Calculated properties

We ran DFT (r2SCAN) on O at the Σ9 (221)[1-10] symmetric tilt grain boundary in bcc Mo (1.12 solute atoms per nm²) (remark: this method missed its lab check) and found that its segregation energy at the most stable site, relative to the most stable site in bulk Mo (negative = bound) is -2.85 eV. We ran r²SCAN+rVV10 on the etch step (*Si)3SiF + H(g) → (*Si)2SiHF + *Si• (H• breaking the Si-Si back bond) on Si(111), with one F on each top Si atom (1.15 nm² cell) (remark: this method missed its lab check on barriers; semilocal DFT tends to lower or remove radicals' barriers; the saddle may be that of another motion) and found that its reaction barrier with respect to the adsorbed reactant is 0.01 eV, its relative energy of the transition state, with the separated reactants as zero is -0.04 eV and its max_(i<j) (E_j − E_i) along the reaction path is 0.01 eV. When a free pair of neutral aluminum and yttrium atoms (lowest electronic state found, relative to the separate atoms) is calculated with scalar-relativistic PBE0 (remark: not checked against measurements), the interaction energy ΔE_int at 1.1 Å is 73.27 eV, the interaction energy ΔE_int at 1.2 Å is 49.45 eV, the interaction energy ΔE_int at 1.3 Å is 32.98 eV, the interaction energy ΔE_int at 1.4 Å is 22.04 eV, the interaction energy ΔE_int at 1.5 Å is 14.81 eV and the interaction energy ΔE_int at 1.6 Å is 10.00 eV. We ran harmonic transition-state theory on rev-vdW-DF2 on the splitting of an adsorbed C2H6 molecule into 2 CH3 adspecies on Al/Co-terminated CoAl(110) (remark: this method missed its lab check on barriers; only an estimate, as no saddle converged) and found that its log10 of the forward rate constant in s⁻¹ at 200 °C is -11.6, its log10 of the forward rate constant in s⁻¹ at 300 °C is -7.6, its log10 of the forward rate constant in s⁻¹ at 400 °C is -4.8, its log10 of the backward rate constant in site⁻¹ s⁻¹ at 300 °C and unit coverages is -8.5 and its log10 of the reactive sticking coefficient at 300 °C is -19.8. When an isolated pair of neutral H and N atoms (lowest electronic state found, relative to the separate atoms) is calculated with scalar-relativistic Hartree-Fock (remark: not checked against measurements), the interaction energy ΔE_int at 0.25 Å is 141.9 eV, the interaction energy ΔE_int at 0.3 Å is 96.28 eV, the interaction energy ΔE_int at 0.35 Å is 66.03 eV, the interaction energy ΔE_int at 0.4 Å is 45.38 eV, the interaction energy ΔE_int at 0.45 Å is 31.04 eV and the interaction energy ΔE_int at 0.5 Å is 20.95 eV. When the decomposition of adsorbed cyclo[C(CH2CH3)(SiCl)CHCHCHCH] to surface-bound ethylcyclopentadienyl and SiCl on the ruthenium/silicon-terminated (110) face of CsCl-structured RuSi is calculated with r²SCAN+rVV10//rev-vdW-DF2 (remark: not checked against measurements), the reaction energy for separately adsorbed reactants and products is 0.11 eV. We ran DFT (r2SCAN) on a Ga atom (neighbours O at 1.85, 1.88 and 1.90 Å; nearest metal In at 3.06 Å; 2.57 Å from the defect) with the most spin in its sphere at an O vacancy holding one H (charge 0; as H on metal; the missing O was bonded to 2 In, 1 Ga and 1 Zn; nearest metals In at 1.9 Å, Zn at 2.0 Å, Ga at 2.6 Å, In at 2.6 Å and Zn at 3.0 Å) in amorphous InGaZnO_x (In/Ga/Zn molar ratio 1/3/6) (remark: a learned potential made the glass; this form is never the stable one in HSE06) and found that its atomic s spin population ρ_s in the PAW sphere is 0.133 electrons, its p-orbital spin population in the atom's PAW sphere is 0.117 electrons and its d-projected spin population within the atomic PAW sphere is 0.003 electrons. We ran transition-state theory on rev-vdW-DF2//r²SCAN+rVV10 on the reaction O-H* + WCl5 → O-WCl4* + HCl at a full inhibitor layer of acetic acid (bound by AcOH + OH* → C2H3O2* + H2O; 3.4 per nm²) on amorphous SiO2 with 4.1 OH per nm² (1.45 nm² cell, gas at 10 Pa) (remark: not checked against measurements; one patch of a glass that a learned potential made; the slab has a lower form; with estimated vibrations) and found that its base-10 logarithm of the per-site net rate in s⁻¹ at 250 °C, assuming no competing reactions is -15.4, its base-10 logarithm of the per-site net rate in s⁻¹ at 400 °C, assuming no competing reactions is -12.0 and its base-10 logarithm of the per-site net rate in s⁻¹ at 550 °C, assuming no competing reactions is -9.9. We ran LAK on r²SCAN geometries on a Zn atom (bonded to 4 O; 2.79 Å from the defect) at interstitial H (charge +1; as a hydroxyl; nearest metals Zn at 2.5 Å, In at 2.6 Å, Ga at 2.6 Å, Zn at 2.6 Å and Zn at 2.8 Å) in amorphous InGaZnO4 of low density (4.75 g/cm³) (remark: such values missed their lab check; a learned potential made the glass; includes a lasting rearrangement of the glass; the sign means little, as η is near 1) and found that its electric quadrupole interaction constant C_Q(⁶⁷Zn) is 35.0 MHz. We ran B2GP-PLYP-D3(BJ)//ωB97X-D3(BJ) on the gas-phase dissociative ionization e⁻ + GeH(OMe) → Ge(OMe)⁺ + H + 2 e⁻ (remark: not checked against measurements) and found that its thermodynamic energy threshold E_thr at 0 K is 9.23 eV. We ran DFT (r2SCAN) on an O atom (bonded to 4 In; 2.79 Å from the defect) at interstitial H (charge +1; as a hydroxyl; nearest metals In at 2.5 Å, In at 2.6 Å, In at 2.7 Å, In at 2.7 Å and In at 2.7 Å) in amorphous-phase In2O3 (remark: such values missed their lab check; a learned potential made the glass; the sign means little, as η is near 1) and found that its NQCC C_Q for ¹⁷O is 1.92 MHz and its quadrupole asymmetry parameter η is 0.98. When substitutional chlorine on the oxygen site (Cl_{O}) in alpha-tellurium dioxide is calculated with DD-RSH-CAM, the nearest-neighbour Cl–Te distance, charge state +1 is 2.44 Å, the off-center displacement of Cl (charge state +1) is 0.31 Å, the nearest-neighbour Cl–Te distance, charge state -1 is 2.56 Å and the off-center displacement of Cl (charge state -1) is 0.38 Å. When a complex of an oxygen interstitial and an oxygen interstitial (O_{i}–O_{i}) in monoclinic zirconium dioxide in P21/c, no. 14 (charge -2) is calculated with DFT (r2SCAN), the mean Bader charge per atom for 2 O atoms lying 3.0 Å from the defect center is -1.34 e, the Bader effective charge of an individual O atom at a distance of 3.1 Å from the defect center is -1.29 e, the Bader effective charge of an individual O atom at a distance of 3.4 Å from the defect center is -1.37 e, the Bader effective charge of an individual O atom at a distance of 3.5 Å from the defect center is -1.36 e and the Bader effective charge of an individual Zr atom at a distance of 4.6 Å from the defect center is 2.65 e. When (cyclopentadienyl)tris(dimethylamido)hafnium adsorbed on a full inhibitor layer of hexanethiol (bound by HexSH → C6H13S* + ½ H2; 5.7 per nm²) on bare Ru(0001) (1.57 nm² cell, gas at 10 Pa) is calculated with transition-state theory on optB88-vdW//r²SCAN+rVV10 (remark: not checked against measurements; with estimated vibrations), the log10 θ_mol,eq (fractional, non-reactive) at 250 °C is -9.9. When an In atom (neighbours O at 2.09, 2.14, 2.17, 2.19 and 2.21 Å; nearest metal Ga at 3.12 Å; 2.58 Å from the defect) at an O vacancy (charge +1; the missing O was bonded to 1 In and 2 Ga; nearest metals Ga at 1.9 Å, In at 2.6 Å, Ga at 2.8 Å, In at 3.2 Å and Ga at 3.5 Å) in amorphous InGaZnO_x (In/Ga/Zn molar ratio 2/3/1) is calculated with LAK on r²SCAN geometries (remark: not checked against measurements; a learned potential made the glass; it may ionize in a larger cell; the isotropic part lacks core polarization; this form is never the stable one in HSE06), the A_iso(¹¹⁵In) is 280 MHz, the weakest principal hyperfine coupling to the indium-115 nucleus is 270 MHz, the principal value of A(¹¹⁵In) with the second-largest magnitude is 271 MHz and the largest-magnitude principal value of the ¹¹⁵In hyperfine tensor is 299 MHz. When an ordered monolayer of the thiol C8H18S (R-SH → RS* + ½ H2, R = octyl) on bare (111)-oriented iridium surface (4.49 molecules per nm², 2 per cell) is calculated with rev-vdW-DF2 (remark: this kind of calculation missed its lab check; such changes were mostly too negative), the change in work function after coating (Δφ) is -2.12 eV. When tricarbonyl(trimethylenemethane)ruthenium adsorbed on a full inhibitor layer of 1-hexyne (bound by BuCCH → C6H9* + ½ H2; 5.6 per nm²) on TiN (100), bare (1.78 nm² cell) is calculated with r²SCAN+rVV10 (remark: not checked against measurements; its electronic state is in doubt), the E_ads of the molecule (negative = bound) is -0.40 eV. We ran HSE06 on r²SCAN geometries on an O atom (neighbours Zn at 1.99 Å (which has 4 O), In at 2.06 Å (4 O), In at 2.18 Å (5 O), In at 2.44 Å (5 O); 2.7 Å from the defect) at an O vacancy (charge 0; the missing O was bonded to 2 In and 1 Zn; nearest metals Zn at 1.6 Å, In at 1.9 Å, In at 2.3 Å, Zn at 2.7 Å and Zn at 3.1 Å) in amorphous In-Zn oxide (In:Zn = 1:3) (remark: such values missed their lab check; a learned potential made the glass; it may ionize in a larger cell) and found that its NQCC C_Q for ¹⁷O is -1.81 MHz and its quadrupole asymmetry parameter η is 0.56. We ran r²SCAN+rVV10 on an unsupported 8-cation-layer (011) slab cleaved from ferroelectric o-HfO2 (Pca21) (polar axis c, with 1 × (O replaced by 2 Cl) on each face per 37 Å² cell) (remark: not checked against measurements; it may have no barrier to the lower form; only metastable) and found that its electron potential energy in vacuum outside the positive polar surface minus that outside the negative one is -1.38 eV. We ran PBEsol + Boltzmann transport with a constant relaxation time on CGeTi2 MAX phase in P63/mmc, no. 194 (r2SCAN structure) (remark: the same calculation in r2SCAN missed its lab check on Hall coefficients for a constant mean free path; a component's sign depends on the scattering that is assumed) and found that its low-field ordinary Hall constant at 295 K for a field applied along the a direction (positive if hole-like) is -3.81 ×10⁻¹⁰ m³/C, its weak-field ordinary Hall constant at 295 K for a c-axis field (positive if hole-like) is -1.25 ×10⁻¹⁰ m³/C and its ordinary ⟨R_H⟩ (295 K, B → 0, orientation average) is -2.95 ×10⁻¹⁰ m³/C. When cubic tantalum (Ta) in Im-3m, no. 229 (in shear on (112) along [11-1], other stresses relaxed) is calculated with DFT (r2SCAN), the shear-induced dilatation at 1.4% shear strain is 0.0 %, the shear-induced dilatation at 3.5% shear strain is 0.0 %, the shear-induced dilatation at 7% shear strain is 0.1 %, the shear-induced dilatation at 8.8% shear strain is 0.2 %, the shear-induced dilatation at 9.6% shear strain is 0.3 % and the shear-induced dilatation at 10.5% shear strain is 0.3 %. We ran ωB97M-V//ωB97X-D3(BJ) on gaseous RhCp(NMe3)⁻ (doublet, anion of: (cyclopentadienyl)(trimethylamine)rhodium) (remark: a ground state's spin is unsure; the ion is at best metastable) and found that its E_el(quartet) − E_el(doublet) is 0.32 eV. We ran transition-state theory on optB88-vdW//r²SCAN+rVV10 on Mo(CO)6 adsorbed on a full inhibitor layer of 1,3-dimethylimidazol-2-ylidene (bound by IMe → C5H7N2* + ½ H2; 3.4 per nm²), less one molecule per cell, on bare W(110) (1.48 nm² cell, gas at 10 Pa) (remark: not checked against measurements; the adsorbed molecule has taken so much charge that it has all but reacted; with estimated vibrations) and found that its log10 θ_mol,eq (fractional, non-reactive) at 250 °C is 0.0. When the aqueous half-reaction [Au(C2O4)(H2O)2]⁺ + 2 e⁻ ⇌ [Au(C2O4)(H2O)]⁻ + H2O (ligand, in any protonation state: oxalate) is calculated with r²SCAN-D4/SMD//B3LYP-D4 with no outer waters and a literature proton hydration energy (remark: the same calculation in ωB97M-V/SMD missed its lab check; the method's mean absolute error on like measurements is 0.26 V), the standard reduction potential on the SHE scale is 1.10 V. We ran r²SCAN + T-matrix and Boltzmann transport on V on Al's site in wurtzite AlN in P63mc (neutral, 2 unpaired electrons, 1e20 defects/cm³, averaged over directions) (remark: this method missed its lab check; leaves out scattering by the defect's spin or reorientation) and found that its κ_ph at T = 200 K is 304 W/mK, its κ_ph at T = 400 K is 143 W/mK and its κ_ph at T = 600 K is 96.0 W/mK. When the reaction TiF4* + AlH3* → AlH3F* + TiF3* on Al-terminated Al3Ti(110) is calculated with harmonic transition-state theory on RPBE//rev-vdW-DF2, the log10(k_f/s⁻¹) at 200 °C, per site at unit coverages is 2.5, the log10(k_f/s⁻¹) at 300 °C, per site at unit coverages is 4.3, the log10(k_f/s⁻¹) at 400 °C, per site at unit coverages is 5.6 and the log10 of the backward rate constant in site⁻¹ s⁻¹ at 300 °C and unit coverages is 9.0. We ran ωB97M-V/SMD//B3LYP-D4 on the transition state in the aqueous oxidation of the Si-Si bond of Si(SiH3)(SnH3)(OH)-SiH3 (a cluster model of SiGeSn) by H2O2 (3 further explicit waters, etchant at 1 mol/L, one-step oxidation; at this point: 2 Si-O bonds form, Si-Si breaks, O-O breaks and 4 H transfers) (remark: probably too high, as this functional overestimates saddles with a long O-O bond) and found that its Wiberg bond order between the central Si and the leaving Si is 0.70, its IAO charge on the central Si atom is 0.52 e, its IAO-derived partial atomic charge on the Si being displaced is 0.51 e and its bond order (Wiberg) of the nascent Si–O bond is 0.16. We ran HISS on V_O with added F near the a-HfO2/a-InGaZn4O7 interface (1.0 Å into the amorphous HfO2 from interface 1) (remark: one site in one model; not checked against measurements) and found that its E_bind of F (isolated-atom reference, positive = stable against loss of the atom), same charge +1 with and without the atom is 7.24 eV. We ran ωB97M-V//ωB97X-D3(BJ) on the gas-phase ion-pair formation e⁻ + WOBr3 → WBr3⁺ + O⁻ + e⁻ (remark: not checked against measurements; a ground state's spin is unsure) and found that its thermodynamic energy threshold E_thr at 0 K is 13.53 eV. We ran r²SCAN ΔSCF on r²SCAN+rVV10 geometries on a Cl atom (bonded to Al of the surface) of reacted HCl (split into Cl (on Al) and H (on O)) on clean amorphous Al2O3 (coverage 0.90 per nm²) (remark: its lab check passed, but had no case like this; one small patch, and a learned potential made the glass; other products may be lower) and found that its Cl 2p3/2 binding energy (referenced to the vacuum level of the adsorbate-free surface, calibrated to one measured line) is 204.39 eV. We ran DFT (r2SCAN) on Pca2₁ HfO2 with 12.5% V on cation sites and 6.25% N on anion sites (stress-free, one quasi-random Hf28V4O60N4 cell) (remark: not checked against measurements) and found that its a lattice parameter is 5.322 Å, its lattice parameter b is 4.997 Å and its c is 5.055 Å. We ran scalar-relativistic Hartree-Fock on a free pair of neutral argon and gold atoms (lowest electronic state found, head-on collision, by centre-of-mass energy) (remark: not checked against measurements) and found that its r_min at 1000 eV is 0.620 Å and its r_min at 3000 eV is 0.4356 Å.